Calculations on NbCrN (#129) with r²SCAN yield a C33 of 502.6 GPa, a C44 of 130.5 GPa, a Poisson's ratio (Voigt–Reuss–Hill average) of 0.253, a longitudinal wave velocity of the polycrystalline aggregate of 8.218 km/s, a speed of sound (shear waves, polycrystal) of 4.726 km/s and a Debye temperature from elastic constants of 700.5 K.
Calculations on 4H-elemental silicon (#194) with GGA-PBEsol yield a C33 of 201.9 GPa, a C44 of 50.70 GPa, a Poisson's ratio (Voigt–Reuss–Hill average) of 0.233, an empirical Vickers hardness estimate of 9.198 GPa, a longitudinal wave velocity of the polycrystalline aggregate of 8.676 km/s and a speed of sound (shear waves, polycrystal) of 5.117 km/s. In the lab, Si (Fd-3m) shows a Poisson's ratio of 0.22 (polycrystal, polysilicon), a Vickers hardness of 11.7 GPa (175 g load), a longitudinal speed of sound of 9.04 km/s and a transverse speed of sound of 5.34 km/s.
Calculations on SrEu$_4$Ag$_5$ (#123) with r²SCAN yield a C33 of 55.76 GPa, a C44 of 20.83 GPa, a largest local spin magnetic moment μ$_{spin}$ of 7.026 μ_B, a Poisson's ratio (Voigt–Reuss–Hill average) of 0.298, a longitudinal wave velocity of the polycrystalline aggregate of 2.851 km/s and a speed of sound (shear waves, polycrystal) of 1.529 km/s.
With rev-vdW-DF2, we obtain for Li$_2$WS$_4$ (#121) a C33 of 12.96 GPa, a C44 of 9.01 GPa and a Poisson's ratio (Voigt–Reuss–Hill average) of 0.239.